DFT results

According to r2SCAN+D3(BJ), BiSbSeTe2 (space group Cm) has a mean atomic volume of 32 Å^3/atom. At the DFT-r2SCAN level, the (001) surface of MnNi3Ga (space group C2/c) (8.2 Å film) (remark: doubtful) shows a surface formation energy of 1.7 J/m^2.